| compound | symmetry | theory | result |
|---|---|---|---|
| Ba7Pd4Pt | Cm | DFT-r2SCAN | shortest Ba–Pt bond length 3.11 Å; shortest Ba–Pd bond length 3.14 Å |
| Pa3LiRb4Te8 | R-3m | r²SCAN+rVV10 | shortest Pa–Te bond length 3.11 Å; shortest Li–Te bond length 3.13 Å; shortest Rb–Te bond length 3.59 Å |
| GaCu2NdSr2O7 | Ima2 | DFT-r2SCAN | shortest Ga–O bond length 1.83 Å; shortest Cu–O bond length 1.94 Å; shortest Nd–O bond length 2.45 Å; shortest Sr–O bond length 2.46 Å |
| InPd7P2Te2 | I4/mmm | DFT-r2SCAN | shortest Pd–P bond length 2.31 Å; shortest Pd–Te bond length 2.72 Å; shortest Pd–In bond length 2.78 Å |
| BaSbTe3 | P212121 | r²SCAN+rVV10 | shortest Sb–Te bond length 2.86 Å; Te–Te nearest-neighbor distance 3.07 Å; shortest Ba–Te bond length 3.41 Å |
| ZnPtSrBa | R3m | r²SCAN+rVV10 | shortest Pt–Zn bond length 2.57 Å; shortest Sr–Zn bond length 3.22 Å; shortest Ba–Pt bond length 3.34 Å |
| ordered Cs0.5Rb0.5NO3 | C2/c | DFT-r2SCAN | shortest N–O bond length 1.25 Å; shortest Rb–O bond length 2.88 Å; shortest Cs–O bond length 3.15 Å |
| InZn5Pt6 | Immm | DFT-r2SCAN | shortest Pt–Zn bond length 2.63 Å; shortest Pt–In bond length 2.76 Å |
| Rh2Fe3 | R-3m | DFT-r2SCAN | Fe–Fe nearest-neighbor distance 2.54 Å; shortest Fe–Rh bond length 2.55 Å |
| Sn2RhNiCa2 | Pmc21 | DFT-r2SCAN | shortest Ni–Sn bond length 2.60 Å; shortest Rh–Sn bond length 2.69 Å; shortest Ca–Rh bond length 2.99 Å |
| Li2PoS3 | P21/c | DFT-r2SCAN | shortest Po–S bond length 2.46 Å; shortest Li–S bond length 2.52 Å |
| Ca11Cu4In9 | Cmmm | DFT-r2SCAN | shortest Ca–Cu bond length 2.90 Å; shortest Cu–In bond length 2.92 Å; shortest Ca–In bond length 3.22 Å |
| Ti2Se9 | P-1 | r²SCAN+rVV10 | Se–Se nearest-neighbor distance 2.32 Å; shortest Ti–Se bond length 2.58 Å |
| Ag2Ir4B3 | Amm2 | DFT-r2SCAN | shortest Ir–B bond length 2.11 Å; Ag–Ag nearest-neighbor distance 2.81 Å |
| KCdAsBr6 | P312 | r²SCAN+rVV10 | shortest As–Br bond length 2.66 Å; shortest Cd–Br bond length 2.77 Å; shortest K–Br bond length 3.22 Å |
| In3Cu8Ca | R3m | DFT-r2SCAN | Cu–Cu nearest-neighbor distance 2.50 Å; shortest Cu–In bond length 2.91 Å; shortest Ca–Cu bond length 2.95 Å |
| Fe2V3 | P4/mmm | DFT-r2SCAN | shortest V–Fe bond length 2.54 Å; V–V nearest-neighbor distance 2.56 Å |
| SrHAsO4 | P2/c | DFT-r2SCAN | shortest H–O bond length 1.20 Å; shortest As–O bond length 1.66 Å; shortest Sr–O bond length 2.54 Å |
| W5V5Si6 | Cm | DFT-r2SCAN | Si–Si nearest-neighbor distance 2.43 Å; shortest V–Si bond length 2.44 Å; W–W nearest-neighbor distance 2.45 Å; shortest W–Si bond length 2.46 Å |
| Al2Ni2La | Fddd | DFT-r2SCAN | shortest Ni–Al bond length 2.39 Å; shortest La–Ni bond length 2.92 Å |
| TlIr(PO4)2 | C2/m | DFT-r2SCAN | shortest P–O bond length 1.48 Å; shortest Ir–O bond length 1.94 Å; shortest Tl–O bond length 2.89 Å |
| TaSc2LiO6 | R3 | DFT-r2SCAN | shortest Ta–O bond length 1.93 Å; shortest Sc–O bond length 2.03 Å; shortest Li–O bond length 2.04 Å |
| InPtSr6Ba2 | Fm-3m | DFT-r2SCAN | shortest Sr–Pt bond length 2.99 Å; shortest Sr–In bond length 3.37 Å; shortest Ba–Sr bond length 4.50 Å |
| copper(II) hexafluorotitanate (CuTiF6) | P-1 | r²SCAN+U | shortest Ti–F bond length 1.84 Å; shortest Cu–F bond length 1.93 Å |